When BaAuSn2 (C2/c, no. 15) is calculated with r2SCAN, the minimum Au–Sn interatomic distance is 2.75 Å and the minimum Ba–Au interatomic distance is 3.45 Å. We ran r2SCAN on SrNi3Zn2 (P6/mmm, no. 191) and found that its partial DOS of Sr 4d states at EF per eV and Sr atom is 0.33, its partial DOS of Ni 3d states at EF per eV and Ni atom is 0.54 and its partial DOS of Zn 3d states at EF per eV and Zn atom is 0.011. We ran HSE06 on Ag4HgGe2S7 (Cc) and found that its theoretical energy band gap is 1.6 eV. We ran r2SCAN on YNi12B6 (R-3m) and found that its 400–700 nm absorption cross section per volume of a sphere in water in the small-particle limit is 21 μm²/μm³ and its 700–1350 nm absorption cross section per volume of a sphere in water in the small-particle limit is 5.2 μm²/μm³. We ran r2SCAN+rVV10 on 1T-Ta2CS2 and found that its ε2^inter(3 eV) is 11 and its ε2^inter(5 eV) is 12. We ran r2SCAN+rVV10 on C8H16Cu4I4S4 (P4/n, no. 85) and found that its heat of formation is -0.2 eV atom⁻¹. When NaYIn2Br6 (R3, no. 146) is calculated with HSE06, the theoretical energy band gap is 4.0 eV. When Bi2MnF8 (C2/m) is calculated with r2SCAN+U, the C46 is 8.4 GPa. When Fe5Ir4 (I4/mmm) is calculated with r2SCAN, the density of states at the Fermi level with spin-orbit coupling is 0.75 per eV per atom and the spin-orbit-corrected cohesive energy E_coh is 5.46 eV atom⁻¹. When SrP6N12H4 (Fmm2, no. 42) is calculated with r2SCAN, the shear modulus μ is 65.8 GPa, the E is 162 GPa, the lateral contraction ratio ν is 0.23, the ρ is 3.00 g/cm3, the incompressibility K is 99.6 GPa and the elastic anisotropy (universal index) is 0.39. When KH2AsO4 (I-42d, no. 122) is calculated with HSE06, the theoretical smallest direct band-gap energy Eg,dir is 6.39 eV and the theoretical E_gap with SO coupling is 6.35 eV. We ran r2SCAN+U on Y2NiPdO6 (P2_1/c, no. 14) and found that its m* of holes at 14° from the c-axis is 1.7 m_0, its hole effective mass along b is 2.8 m_0 and its effective hole mass along a direction tilted 14° from the normal to the b–c plane is 4.2 m_0. When Ti2NiIr2CuAl2 (P-4m2, no. 115) is calculated with r2SCAN, the electric field gradient Vzz at Ti is -0.18 ×10²¹ V/m², the electric field gradient asymmetry η at the titanium nucleus is 0.68, the unsigned quadrupole coupling constant (QCC) of Ti is 1.05 MHz, the maximum titanium nuclear quadrupole resonance (NQR) frequency is 0.213 MHz, the electric field gradient Vzz at Ni is -0.10 ×10²¹ V/m² and the electric field gradient asymmetry η at the nickel nucleus is 0.86. We ran r2SCAN on Fr2ThF7 (C2/c, no. 15) and found that its avg. Bader charge (Fr) is 0.95 e, its avg. Bader charge (Th) is 3.04 e and its avg. Bader charge (F) is -0.71 e. When Rb2TcBrCl5 (I4mm, no. 107) is calculated with r2SCAN+rVV10, the heat of formation is -1.7 eV atom⁻¹. We ran r2SCAN+rVV10 on KCaScBr6 (P-31c) and found that its avg. Bader charge (K) is 0.86 e, its avg. Bader charge (Ca) is 1.56 e, its avg. Bader charge (Sc) is 1.94 e and its avg. Bader charge (Br) is -0.73 e. When Ti3Fe2Ni (P4/mmm, no. 123) is calculated with r2SCAN, the plasma frequency ωp is 4.59 eV, the RMS Fermi velocity is 4.18 ×10⁵ m/s, the electrical resistivity times electron MFP is 10.3 ×10⁻¹⁶ Ω m², the minimum plasma frequency is 4.30 eV, the max. plasma freq. is 4.73 eV and the best-axis ρλ is 9.45 ×10⁻¹⁶ Ω m². When Ti2Mo4Si5 (Ibam, no. 72) is calculated with r2SCAN, the volume is 14 Å³/atom. We ran HSE06 on ZnScInTe3 (Pnma, no. 62) and found that its theoretical smallest direct band-gap energy Eg,dir is 1.33 eV, its theoretical E_gap with SO coupling is 1.00 eV and its theoretical minimum direct band gap with spin-orbit coupling is 1.23 eV. We ran r2SCAN + spin-orbit coupling on Tl6MgCl8 (Fm-3m, no. 225) and found that its VB split-off energy is 0.017 eV, its VB spin splitting is 0.00 meV, its α (VB spin splitting) is 0.00 eV Å, its conduction-band spin splitting Δc is 0.00 meV and its k-linear conduction-band spin-splitting coefficient is 0.00 eV Å. We ran r2SCAN+rVV10 on C15H9ClO2 (P-1) and found that its electric field gradient Vzz at Cl is 34.2 ×10²¹ V/m², its electric field gradient asymmetry η at the chlorine nucleus is 0.13, its unsigned quadrupole coupling constant (QCC) of Cl is 67.6 MHz and its maximum chlorine nuclear quadrupole resonance (NQR) frequency is 33.9 MHz. When La8Ni2Ru (C2/m, no. 12) is calculated with r2SCAN, the electron occupation of the 4d subshell per ruthenium atom is 7.3 and the Ru 4d-band center vs. EF (occupied states) is -2.41 eV. When Pt5Ga2Al (Pbam, no. 55) is calculated with r2SCAN, the ε2^inter(0.5 eV) is 30, the ε2^inter(0.75 eV) is 31, the ε2^inter(1 eV) is 42, the ε2^inter(1.25 eV) is 46, the ε2^inter(1.5 eV) is 39 and the ε2^inter(2 eV) is 24. We ran r2SCAN shifted to the HSE06 gap on MnScSe3 (C2/m) and found that its theoretical absorption edge offset above Eg is 0.65 eV, its direct absorption onset at α = 10 μm⁻¹ is 1.22 eV, its 589 nm absorption coefficient due to k-conserving transitions is 23 per μm and its ideal solar cell efficiency η (thickness L = 0.5 μm, direct absorption) is 3.2 %.